Simulation summary

We ran r2SCAN on Ir2MnSb (I4/mmm) and found that its μ₀H_A (r²SCAN) is -5.0 T, its r2SCAN-calculated hardness parameter √(K/(μ₀M_s²)) is 0.00, its BH_max limit from the r2SCAN functional is 0 kJ/m³ and its r2SCAN saturation magnetization μ_0M_s is 0.81 T.